| Crystal | Space group | System | Method | Remark | Result |
|---|---|---|---|---|---|
| the reactant complex of the gas-phase ligand exchange Ir(Me-amd)(CO)2 + Al(CH3)3 → Ir(CH3)(CO)2 + Al(Me-amd)(CH3)2 | - | singlet; Me-amd: N,N'-dimethylacetamidinate | ωB97X-D3(BJ) | - | entropy at 298 K and 1 bar relative to the separated reactants -207.0 J/(mol K); total Hirshfeld charge on the first reactant's atoms 0.36 e |
| amorphous In-Ga-Zn oxide (In:Ga:Zn = 5:1:6) | - | O atom (bonded to 1 In and 3 Zn; 2.66 Å from the defect) at an O vacancy holding two H (charge +2; as one H on metal and a hydroxyl; the missing O was bonded to 1 In and 2 Zn; nearest metals Zn at 1.9 Å, Zn at 2.0 Å, In at 2.2 Å, Zn at 2.7 Å and Zn at 3.1 Å) | LAK on r2SCAN geometries | such values missed their lab check; a learned potential made the glass | quadrupole coupling C_Q of ¹⁷O -1.97 MHz |
| α-cristobalite SiO2(101) with 4.9 single silanols per nm² | - | band of the Hf-N stretch of N bonded to two C and Hf (mixed with the torsion of CH3 bonded to C; one mode per cell) at the reacting site after the step O-H* + Hf(NEt2)4 → O-Hf(NEt2)3* + HNEt2, 1.6 nm² cell | r2SCAN+rVV10 | not checked against measurements; the product may have lower forms; less sure, as it couples to atoms that were held | infrared intensity (per cell, field normal to the surface) 0.6 km/mol |
| removal of the dimethylacetamidinate ligand from Pt(OH)(Me-amd) in the gas phase, leaving Pt(OH) | - | Me-amd: N,N'-dimethylacetamidinato | PBE0-D3(BJ)//ωB97X-D3(BJ) | not checked against measurements | bond dissociation energy at 0 K 3.84 eV |
| gaseous PMe2(OtBu) | - | name: (tert-butoxy)dimethylphosphine | G0W0@ωB97X-D3(BJ)//ωB97X-D3(BJ) | not checked against measurements | binding energy of occupied level 16 (counted from the highest, with levels of like energy grouped) 22.4 eV; binding energy of occupied level 17 (counted from the highest, with levels of like energy grouped) 23.4 eV; binding energy of occupied level 18 (counted from the highest, with levels of like energy grouped) 25.2 eV; binding energy of occupied level 19 (counted from the highest, with levels of like energy grouped) 31.0 eV |
| bare Co(0001) substrate | - | ordered monolayer of the phosphonic acid C18H39O3P (R-PO(OH)2 → RPO3H* + ½ H2, R = octadecyl), 4.76 molecules/nm², 1 per cell | r2SCAN+rVV10 on rev-vdW-DF2 geometries | this kind of calculation missed its lab check; such changes were mostly too negative | change in work function on coating -1.66 eV |
| reaction Ir(acac)(CO)2(g) + 27/2 O3(g) → Ir(s) + 7 CO2(g) + 27/2 O2(g) + 7/2 H2O(g) | - | acac: acetylacetonate | rev-vdW-DF2 | this method missed its lab check, putting depositions too far uphill | electronic reaction energy -46.32 eV; reaction free energy with each gas at 1 bar (200 °C) -52.47 eV; reaction free energy with each gas at 1 bar (300 °C) -53.79 eV; reaction free energy with each gas at 1 bar (400 °C) -55.08 eV |
| RuSi (ruthenium monosilicide) | Pm3̄m | (001)[100] shear loading, all other σij = 0 | r²SCAN | past the first instability in r2SCAN | volume change (at 35% shear strain) 9.7 % |
| p-OSG (SiCOH) with 2 CH3 per 3 Si (cell composition Si₂₇C₁₈O₄₅H₅₄) | - | reaction Si-CH3 + CH3OH → Si-OCH3 + CH4 of one molecule with one Si-CH3 bond, representative scissile bond of 1.84 Å, attacked Si center bearing 3 O and 1 C, departing C bearing 3 H and 1 Si, angled 111°, 111° and 111° from that bond | rev-vdW-DF2 on r2SCAN+rVV10 geometries | barely checked against measurements; the glass is a bond-switching model; probably about 0.2 eV too low, to judge by coupled cluster on molecules | transition-state energy (relative to the free gas and the empty glass) 1.65 eV; activation barrier (from the molecule's lowest state beside the bond) 2.09 eV |
| reaction Ti(N(CH3)2)2(NH3)(Cp)* → Ti(N(CH3)2)(NH3)(Cp)* + N(CH3)2* on N/Ti-terminated TiN(100) | - | - | RPBE//rev-vdW-DF2 | this method puts whole depositions too far uphill | reaction energy (each species adsorbed separately) -0.36 eV |
| ZrO₂ in the tetragonal P42/nmc phase with 6.25% zinc and 6.25% molybdenum substitution on the cation sublattice | - | zero external stress, random alloy modelled by one Zr₂₈Zn₂Mo₂O₆₄ SQS | GGA-PBEsol | not checked against measurements; the tetragonal cell is distorted, and is tetragonal only on average | shortest edge of the pseudocubic cell 5.069 Å; middle edge of the pseudocubic cell 5.091 Å; longest edge of the pseudocubic cell 5.190 Å |
| CuAl₂ (copper dialuminide) | I4/mcm | Cu vacancy adjacent to a F interstitial | r²SCAN | only metastable, as the same atoms are lower as a pair | relaxation volume (192-site supercell) 5.2 Å³; distance from the defect atom to the nearest Al atom 1.81 Å; distance from the F defect atom to the center of the vacant site 1.48 Å |
| a perfect crystal of C11b MoSi2 | - | pulled normal to (101) at 0 K with the lateral lattice held and no shear, in its smallest cell, which allows no slip, tension positive | r²SCAN | - | normal stress (at 18% strain) 42.5 GPa; normal stress (at 21% strain) 43.6 GPa; normal stress (at 22.5% strain) 43.7 GPa; normal stress (at 23.25% strain) 43.6 GPa; normal stress (at 24% strain) 43.5 GPa; normal stress (at 27% strain) 42.8 GPa |
| InGaZnO4 (R3m) with Te on 11.1% of the In sites (1.4×10²¹ cm⁻³) | - | crystal with Ga and Zn in separate layers, periodic array of neutral dopants, at the undoped r2SCAN lattice, site symmetry m, no spin-orbit coupling | r²SCAN | not checked against measurements; another form is close in energy, and other methods may prefer it | Fermi level above the conduction band edge 1.006 eV |
| W (tungsten) | Im3̄m | random distribution of V on the W sublattice, concentration of 6.0 per 100 host sites, no thermal vibrations, isotropic average | LDA + Kubo-Greenwood on PBEsol geometries | the extrapolation to zero broadening is over 20% unsure; spin-orbit coupling, which is left out, would probably raise it | residual resistivity 0.84 μΩ cm; residual resistivity per defect concentration 0.14 μΩ cm per % of sites |
| reaction Rh(acac)(cod)* + O* → Rh(acac)* + cyclo[CH(O)CH2CH2CHCHCH2CH2CH]* on Rh(211) | - | acac: acetylacetonate, cod: 1,5-cyclooctadiene | r2SCAN+rVV10//rev-vdW-DF2 | this method puts whole depositions too far uphill; the slab's lower magnetic state isn't used | reaction energy (each species adsorbed separately) 0.19 eV |
| amorphous In-Ga oxide (In:Ga = 1:2) | - | O atom (bonded to 3 Ga; 2.83 Å from the defect) at an O vacancy holding two H (charge +2; as one H on metal and a hydroxyl; the missing O was bonded to 3 Ga; nearest metals Ga at 2.0 Å, Ga at 2.1 Å, Ga at 2.3 Å, Ga at 2.8 Å and Ga at 3.1 Å) | HSE06 on r2SCAN geometries | such values missed their lab check; a learned potential made the glass | quadrupole coupling C_Q of ¹⁷O 5.78 MHz |
| monoclinic gallia | - | Ga vacancy adjacent to a Zr substitutional on Ga, on a 4-coordinated Ga (⟨Ga–O⟩ = 1.84 Å) and a 6-coordinated Ga (⟨Ga–O⟩ = 2.00 Å), M = 1 μB (q = -1) and 0 μB (q = -2), metastable structure at q = -1, -2 | HSE06 | one charge is never the lowest (negative U) | mass-weighted displacement ΔQ between the charge states (-1/-2) 2.42 amu^½ Å; largest displacement of an atom between the charge states (-1/-2) 0.17 Å |
| amorphous In-Ga-Zn oxide (In:Ga:Zn = 3:1:2) | - | Zn atom (bonded to 5 O; 3.29 Å from the defect) at interstitial H (charge -1; as a hydroxyl; nearest metals In at 2.5 Å, In at 2.6 Å, Zn at 2.6 Å, Zn at 2.7 Å and Zn at 2.7 Å) | LAK on r2SCAN geometries | such values missed their lab check; a learned potential made the glass; metals trap two of the electrons, and in HSE06 such forms are almost never as stable as charge +1; includes a lasting rearrangement of the glass | quadrupole coupling C_Q of ⁶⁷Zn 24.6 MHz |
| bare (110)-oriented NiAl surface | - | ordered monolayer of the phosphonic acid C10H6F17O3P (R-PO(OH)2 → RPO3H* + ½ H2, R = 1H,1H,2H,2H-perfluorodecyl), 3.46 molecules/nm², 2 per cell | rev-vdW-DF2 | - | number of gauche bonds in the tails 0 per cell; mean number of bonds to the surface 2 per molecule; mean bond length from the molecule's O to the surface's Al 1.90 Å |
| a-In-Ga-O (In:Ga = 2:1) containing an Cl_i defect | - | for EF at the CB minimum and ½Cl₂ as the reservoir, at the position where Cl settles at charge -1 as chloride, with bond distances of 2.28 Å to Ga and of 2.78 and 2.86 Å to In | HSE06 | a learned potential made the glass; not checked against measurements; one site in one model | formation energy (charge -1) -0.20 eV |
| polar orthorhombic (Pca21) HfO2 with Al on 6.25% of the cation sites and Ta on 6.25% of the cation sites | - | (001) film at 0% biaxial strain, one quasi-random Hf28Al2Ta2O64 cell, lowest unconstrained path found for polarization reversal in 32 formula units | r2SCAN+rVV10 | not checked against measurements | switching barrier 45.2 meV per formula unit |
| InGaZnO₄ (space group R3m) with 1% H substitution on the O sublattice (4.9×10²⁰ cm⁻³) | - | Ga and Zn on distinct layers, neutral supercell dopants, site coordinated by 1 Ga + 3 Zn, host r2SCAN lattice constants, SOC neglected | LAK on r2SCAN geometries | not checked against measurements | Fermi level above the conduction band edge (undoped host with as many electrons in jellium) 0.763 eV |
| amorphous Y2Si2O7 | - | one H2 molecule, at one cell's bottleneck, in a ring of 3 Y, 1 Si and 4 O atoms, centred 1.6 Å from the nearest atom of the undisturbed glass, closest contact H to O 1.75 Å | r2SCAN on r2SCAN+rVV10 geometries | not checked against measurements; a learned potential made the glass; a lower path may be missing | barrier to permeation (highest point of the easiest path through the glass, relative to the free gas) 1.53 eV; barrier to diffusion (highest point of the easiest path through the glass, relative to the lowest site) 1.63 eV |